compound; space group; system; theory; remark; result
Hf5TiRh4(101) slab; P4/mmm; film thickness 9.6 Å; DFT-r2SCAN; -; near-Fermi-level density of states (DOS, window half-width ≈ 0.2 eV) 0.871 states/eV per atom
NiCu3Al6; P3m1; -; DFT-PBEsol; -; "near-Fermi-level density of states (DOS, window half-width ≈ 0.2 eV) 0.270 states/eV per atom; Voigt–Reuss–Hill shear modulus 69.95 GPa; VRH Young's modulus 176.1 GPa; C11 220.0 GPa; C12 86.29 GPa; C13 52.55 GPa"
Sr2MgAu; P4/mmm; (110) surface, 10.8 Å film; TASK; -; near-Fermi-level density of states (DOS, window half-width ≈ 0.2 eV) 0.803 states/eV per atom
Ta4Ir; I4/m; (100) surface, 10.7 Å film; DFT-PBEsol; -; near-Fermi-level density of states (DOS, window half-width ≈ 0.2 eV) 0.930 states/eV per atom
HfZrCN(100) slab; I-4m2; film thickness 11.5 Å; DFT-r2SCAN; doubtful; near-Fermi-level density of states (DOS, window half-width ≈ 0.2 eV) 0.186 states/eV per atom
Ru2RhNi2Al5(110) slab; P4mm; film thickness 6.3 Å; vdW-DF-C09; -; near-Fermi-level density of states (DOS, window half-width ≈ 0.2 eV) 0.520 states/eV per atom
Ti4AlSiN2; P-6m2; -; HSE12s; -; near-Fermi-level density of states (DOS, window half-width ≈ 0.2 eV) 0.365 states/eV per atom
HfTa3WC5(110) slab; I4mm; film thickness 6.7 Å; HSE12s; -; near-Fermi-level density of states (DOS, window half-width ≈ 0.2 eV) 0.285 states/eV per atom
SrNiIn4(110) slab; Cmcm; film thickness 12.9 Å; DFT-PBEsol; -; near-Fermi-level density of states (DOS, window half-width ≈ 0.2 eV) 0.456 states/eV per atom
LaNi4Zn2(100) slab; I4/mmm; film thickness 9.3 Å; DFT-r2SCAN; -; near-Fermi-level density of states (DOS, window half-width ≈ 0.2 eV) 0.678 states/eV per atom
Sr4RhAg; -; (010) thin film, film thickness ~14 Å, plane indexed on the ordered lattice, Ba replacing the outermost Sr atoms; HSEsol; -; near-Fermi-level density of states (DOS, window half-width ≈ 0.2 eV) 0.617 states/eV per atom
MnFe3Co2; Cmmm; -; DFT-r2SCAN; -; "near-Fermi-level density of states (DOS, window half-width ≈ 0.2 eV) 0.518 states/eV per atom; spin polarization P close to the Fermi level -43.67 %; largest local spin magnetic moment μ_spin 3.243 μB"